{"compound": "Co1 Fe1 Si1", "space_group": "P3m1", "method": "DFT-PBEsol", "magnetization M [μ_B/atom]": 0.94}
{"compound": "Ni3 Ti4", "space_group": "P6/mmm", "method": "DFT-PBEsol", "C33 [GPa]": 279.5, "C44 [GPa]": 59.63, "polycrystalline Poisson's ratio ν (Hill average)": 0.285, "longitudinal sound speed in the polycrystalline material [km/s]": 6.563, "transverse acoustic velocity vT in polycrystalline form [km/s]": 3.598, "Debye temperature ΘD from the average sound velocity [K]": 504.2}
{"compound": "ZrMnZn3Hg", "space_group": "R3m", "system": "+2.4% uniaxial strain along [0001], other dimensions held", "method": "MVS", "DOS within ~0.2 eV of EF [states/eV per atom]": 0.605, "electron spin polarization in an energy window around EF [%]": -21.29, "largest on-site spin moment [Bohr magnetons]": 3.787}
{"compound": "C₂H₄N₄", "space_group": "P2₁/c", "system": "external pressure of 1.5 GPa", "method": "rVV10", "remark": "doubtful", "mh* (harmonic average over directions) [m_0]": 5.649}
{"compound": "Al3 Cu3 S5 Se1", "space_group": "P31m", "method": "PET-OMat-S (machine-learned potential)", "C44 [GPa]": 28.24, "polycrystalline Poisson's ratio ν (Hill average)": 0.344, "longitudinal sound speed in the polycrystalline material [km/s]": 5.534, "transverse acoustic velocity vT in polycrystalline form [km/s]": 2.700, "Debye temperature ΘD from the average sound velocity [K]": 350.0}
{"compound": "Cu5 Ni1 Pt4", "space_group": "P4/mmm", "system": "+2% equibiaxial strain in (001)", "method": "DFT (r2SCAN)", "volume per atom [Å^3/atom]": 13.1}
{"compound": "Au4 Cu3 Ru1", "space_group": "Pmmm", "method": "PET-OMat-S (machine-learned potential)", "remark": "without LO-TO splitting", "top zone-centre optical mode [1/cm]": 198}
{"compound": "ordered GaP₀.₅Sb₀.₅", "space_group": "P3m1", "method": "DFT-PBEsol", "volume per atom [Å^3/atom]": 24.2}
{"compound": "Cs2 Ni1 O6 Te1", "space_group": "P3̄m1", "method": "GW (G0W0@r²SCAN)", "theoretical electronic band gap [eV]": 3.81}
{"compound": "Au1 Cu2 Pd1 Sn2", "space_group": "P4/nmm", "method": "DFT-PBEsol", "bulk elastic modulus [GPa]": 121}
{"compound": "As10 Fe4 O22 Pb1", "space_group": "P1̄", "system": "+1% equibiaxial strain in (001)", "method": "r²SCAN+rVV10", "remark": "not the ground state", "maximum distance from Pb to its first-shell neighbors [Å]": 2.905}
{"compound": "Al1 La3 Mn1 S7", "space_group": "P6₃", "system": "ferromagnetically ordered", "method": "DFT (r2SCAN)", "formation energy [eV/atom]": -2.08}